Computed values

[RPA, on RPBE's structures] BiBa₂(0 0 1) surface in I4/mmm, no. 139 (remark: relaxed again to a volume 9% larger than its try's): adsorption energy of OH in the RPA = -0.61 eV